PET-OMat-S (machine-learned potential) run on B6PAs3Sb2 (No. 156) finished: elastic stiffness coefficient c44 = 95.17 GPa, ν_VRH = 0.165, HV (empirical estimate) = 15.51 GPa, isotropic aggregate VP = 7.024 km s⁻¹, vt (polycrystal) = 4.451 km s⁻¹, ΘD (elastic) = 590.2 K
rev-vdW-DF2 run on Hf2ZrNbS8 (No. 156), uniaxial strain ∥ [1-100]: +1.6% finished: N(E) within ~0.4 eV of EF = 0.242 states/eV per atom, energy difference ΔE with respect to the unstrained lattice = 2.200 meV atom⁻¹, σ (uniaxial, tension positive) = 2.116 GPa
DFT-PBEsol run on YTiF6 (No. 225), biaxially strained by +0.5% in the (110) plane finished: N(E) within ~0.2 eV of EF = 0.880 states/eV per atom, spin polarisation near the Fermi level = 100 %, highest spin moment of any atom = 0.687 μB, energy difference ΔE with respect to the unstrained lattice = 0.395 meV atom⁻¹, average in-plane stress (tensile positive) = 0.686 GPa
DFT-PBEsol run on tetragonal CsAuBr3 perovskite, biaxially strained by -1.6% in the (001) plane (remark: doubtful: the gap is so narrow that the bands may be inverted) finished: average electron effective mass = 0.08 mₑ
rVV10 run on WPd2Se6 (No. 12) finished: average volume per atom = 21.8 Å^3/atom
DFT-PBEsol run on Mn2AuCuN (P4/mmm) finished: average volume per atom = 11.9 Å^3/atom
PET-OMat-S (machine-learned potential) run on TiNb2Ge2 (No. 127) (remark: without LO-TO splitting) finished: top zone-centre optical mode = 309 cm⁻¹
vdW-DF3-opt1 run on Ga3AlPBi3 (No. 25) finished: average volume per atom = 28.7 Å^3/atom
optB88-vdW run on InSbSSe2 (No. 156) finished: theoretical minimum direct energy gap = 0.615 eV
DFT-HSE06 run on Gd3Ag3Si2Ge (No. 189) finished: magnetic moment = 2.35 μB/atom
MGGAC run on Sn2Se3 (No. 15) finished: average electron effective mass = 0.57 mₑ
SevenNet-0 (machine-learned potential) run on NaHF2 (No. 166) finished: bulk modulus B = 33 GPa